Simulation summary

amorphous Al2O3 on amorphous InGaZn4O7, Zn atom (bonded to 3 O at 1.86 to 1.95 Å; 3.1 Å from the defect's centre; 1.6 Å into the amorphous InGaZn4O7 from the interface) at an O vacancy with 2 N in place of 2 O beside it (charge +3; spin moment 1 μB; 1.3 Å into the amorphous Al2O3 from the interface) in a stack by HSE (remark: one small model of the interface; includes a wider rearrangement of the stack; atoms move off their sites) => intrinsic-atomic-orbital (IAO) charge of Zn (ground state) 1.47 e
amorphous SiO2 on amorphous InGaZnO4, Zn atom (bonded to 4 O at 1.95 to 2.09 Å; 6.3 Å into the amorphous InGaZnO4 from the interface) in a stack by HSE (remark: one small model of the interface) => intrinsic-atomic-orbital (IAO) charge of Zn (ground state) 1.52 e